Simulation summary

| crystal | symmetry | case | method | remark | result |
|---|---|---|---|---|---|
| Cu$_{5}$NiSb$_{2}$ | I4/mmm, No. 139 | - | MACE-MPA-0 (machine-learned potential) | - | cell volume per atom 14.5 Å³/atom |
| Cd2SeTe | Pmn21 | (100) surface, 6.7 Å film | r2SCAN+rVV10 | - | E$_{vac}$ − E$_{CBM}$ 3.86 eV |
| MgInVCl$_{6}$ | P312, No. 149 | - | PET-OMat-S (machine-learned potential) | - | formation enthalpy -1.54 eV atom⁻¹ |
| CsAgBiCl$_{6}$ | C2, No. 5 | - | DFT-PBEsol | without LO-TO splitting | top zone-centre optical mode 254 cm-1 |
| TlAuSe | C2/m, No. 12 | - | DFT-HSE06 | - | average DOS within approximately ±0.4 eV of the Fermi level 0.055 states/eV per atom |
| Li4OBr2 | I4/mmm | Pt substituting for Li (10-fold site), 1 in 36 | DFT-r2SCAN | - | total spin magnetic moment of the cell 1 μB; maximum local spin moment 0.519 μB |
| AuAg$_{2}$In | I4/mmm, No. 139 | neutral V$_{\mathrm{Ag}}$, 36-atom cell, from the pure elements | DFT-r2SCAN | - | E$_{form}$ 0.40 eV |
| TaRh$_{4}$Al$_{5}$ | P4/mmm, No. 123 | Zn$_{\mathrm{Al}}$ (site 1 of 3), 1 in 20 | DFT-PBEsol | - | ΔE$_{sub}$ 0.95 eV |
| MgCd$_{3}$ZnS$_{3}$Se$_{2}$ | Cm, No. 8 | - | sX-LDA | - | computed E$_{g}$ 1.88 eV |
| AcScO$_{3}$ | Imma, No. 74 | Sr$_{\mathrm{Ac}}$, 1 in 8 | r2SCAN+D3(BJ)-ATM | - | ΔE$_{sub}$ 3.85 eV |
| RuRh2Pt | I-4m2 | (100) surface, 9.5 Å film | DFT-r2SCAN | - | γ$_{surf}$ 2.69 J m-2 |
| MgCe$_{2}$Ni$_{2}$ | P4/mbm, No. 127 | (100) face, 7.4 Å film | DFT-PBEsol | - | mean nearest-neighbor separation 2.773 Å; film thickness t from the outermost nuclear positions 6.419 Å; shortest interatomic distance d$_{min}$ 2.684 Å |
| Hf$_{4}$AuC$_{2}$P | P-6m2, No. 187 | (11-20) face, 5.0 Å film | DFT-HSE06 | - | average DOS within approximately ±0.2 eV of the Fermi level 0.437 states/eV per atom |
| TaCo2Ni | I-4m2 | (100) surface, 9.0 Å film | vdW-DF-cx | doubtful: it includes the strain energy of another functional's geometry | γ$_{surf}$ 3.44 J m-2 |
| Sr$_{2}$PtZn | P2$_{1}$/m, No. 11 | (010) face, 6.6 Å film | DFT-r2SCAN | - | γ$_{surf}$ 0.68 J m-2 |
| SrCaGaSi | Amm2, No. 38 | Sc$_{\mathrm{Ca}}$, 1 in 7 | DFT-HSE06 | - | average DOS within approximately ±0.4 eV of the Fermi level 0.276 states/eV per atom |
| Cs$_{3}$RbHg$_{2}$Sn$_{2}$ | Pm, No. 6 | Sr$_{\mathrm{Rb}}$, 1 in 4 | DFT-HSE06 | - | computed maximum gap around the Fermi energy 0.461 eV; computed gap between the highest occupied and lowest unoccupied levels 0.000 eV |
| Cr2MnZnF8 | C2/m | (100) surface, 6.8 Å film | DFT-PBEsol | not the ground state | γ$_{surf}$ 0.46 J m-2 |
| Ba2MgS2I2 | I4/mmm | - | PET-MAD-S 1.6 (machine-learned potential) | - | formation enthalpy -2.19 eV atom⁻¹ |
| CuCoAs | P4/nmm, No. 129 | - | PBEsol+DMFT | - | maximum PM-phase persistent d-shell moment 0.235 μB; instantaneous d-shell moment (maximum over sites) 1.403 μB |
| Rh2DySi2 | I4/mmm, tetragonal | (100) slab, 4.0 Å thin film | DFT-PBEsol | - | work function Φ 4.30 eV |
| Ag7Al3 | P-1 | (100) surface, 7.8 Å film | DFT-HSE06 | doubtful | average DOS within approximately ±0.2 eV of the Fermi level 0.213 states/eV per atom |
| TiRu3Al2 | P-3m1 | (10-10) surface, 11.1 Å film | DFT-r2SCAN | - | computed E$_{g}$ 0.00 eV |
| Rb$_{2}$Sb$_{2}$SSe$_{3}$ | P1, No. 1 | - | MN12-SX | - | computed maximum gap around the Fermi energy 1.897 eV; computed gap between the highest occupied and lowest unoccupied levels 1.897 eV |
| Nb5V | C2/m | (010) surface, 13.6 Å film | HSE12s | - | work function Φ 4.65 eV |
| V3O7 | Pmmn | neutral O vacancy (site 1 of 3), 40-atom cell | rVV10 | doubtful: the moment doesn't fit the electron count, so bands are partly filled on this k-mesh | total spin magnetic moment of the cell 5.667 μB; maximum local spin moment 0.982 μB |
| Fe$_{4}$Ga$_{2}$SnGe | I4/mmm, No. 139 | - | DFT-PBEsol | - | average DOS within approximately ±0.4 eV of the Fermi level 0.971 states/eV per atom; spin polarization P close to the Fermi level -20.65 %; maximum local spin moment 0.400 μB; alloy formation enthalpy from the P4/mmm parent compounds Fe$_{4}$Ga$_{3}$Ge and Fe$_{4}$Sn$_{3}$Ge 7.993 meV per atom |
| CaHfCu$_{4}$Al$_{2}$ | P-6m2, No. 187 | W$_{\mathrm{Hf}}$, 1 in 4 | AM05 | doubtful: it includes the strain energy of another functional's geometry | ΔE$_{sub}$ 2.16 eV |
| TiMoAl$_{2}$ | Imm2, No. 44 | - | DFT-PBEsol | - | formation enthalpy -0.27 eV atom⁻¹ |
| LiSnBr$_{3}$ | Cmc2$_{1}$, No. 36 | 2D form, 2 layers | DFT-HSE06 | - | computed lowest direct bandgap 3.653 eV |
| Pt$_{3}$Sn$_{4}$ | R-3m, No. 166 | neutral V$_{\mathrm{Sn}}$ (6-fold site), 28-atom cell | LAK | - | average DOS within approximately ±0.4 eV of the Fermi level 0.328 states/eV per atom |
| BaMg | P4/mmm | (101) surface, 12.1 Å film | HSE12s | doubtful: it includes the strain energy of another functional's geometry | γ$_{surf}$ 0.41 J m-2 |